Calculated properties

Q: What does PW91 give for In2Al2P3Sb [Amm2] (Ima2 order)?
A: The hole effective mass mh* harmonically averaged over directions is 0.190 m_e.